Computed values

Calculations on V_Zn× in zinc tungstate (ZnWO4) (space group C2/c) (Zn-rich) with r2SCAN+rVV10 yield a formation energy of 6.81 eV. Calculations on V_Ga× in Ga2SiTe (space group I-42d) (Ga-rich) with r2SCAN+rVV10 yield a formation energy of 2.35 eV. Calculations on V_Se× in Sb2TeSe2 (space group R3m) (Wyckoff position 3a at (0, 0, 0.6), Se-rich limit) with r2SCAN+rVV10 yield a formation energy of 1.68 eV. With r2SCAN, we obtain for V_Mg× in Ba6Mg23 (space group Fm-3m) (32f site at (0.12, 0.12, 0.12), Mg-rich conditions) a formation energy of 0.97 eV. With r2SCAN, we obtain for V_O× in paramelaconite (Cu4O3) (Wyckoff position 4a at (0, 0.75, 0.12), O-rich limit) a formation energy of 2.75 eV. With r2SCAN+rVV10, we obtain for V_Sn× in Ga4SnSb2Te (space group I-42m) (Sn-rich) (remark: ends as Ga on Sn's site beside a vacancy of Ga) a formation energy of 1.74 eV. Calculations on V_Hg× in CuHg2GaTe4 (space group I-42m) (Hg-rich) with r2SCAN+rVV10 yield a formation energy of 0.51 eV. Calculations on a neutral Rb vacancy in Rb2CuVS4 (space group Fddd) (Rb-rich) with r2SCAN+rVV10 yield a formation energy of 3.80 eV. With r2SCAN+U, we obtain for V_O× in rhodonite (manganese metasilicate) (2i site at (0.19, 0.45, 0.9), O-rich conditions) a formation energy of 5.46 eV. With r2SCAN, we obtain for Vac_O× in IrVO5 (space group C2/c) (4e (0, 0.95, 0.25), O-rich environment) a formation energy of 2.01 eV. Calculations on V_Te× in pyrite copper ditelluride (Te-rich) with r2SCAN yield a formation energy of 0.59 eV. With r2SCAN+U, we obtain for a neutral O vacancy in La7Mo7O30 (space group R-3) (site 18f at 0.1 0.24 0.64, O-rich) a formation energy of 3.66 eV. With r2SCAN+rVV10, we obtain for V_Sn× in EuSnP (space group P4/nmm) (Sn-rich) a formation energy of 1.47 eV. With r2SCAN, we obtain for V_Sn× in antiperovskite Y3SnC (Sn-rich) a formation energy of 4.79 eV. With r2SCAN, we obtain for V_Mo× in MoCr2MnAl2 (space group P4mm) (Mo-rich) a formation energy of 1.29 eV. Calculations on a neutral C vacancy in Y6CN2 (space group C2/m) (C-rich) with r2SCAN+rVV10 yield a formation energy of 1.69 eV.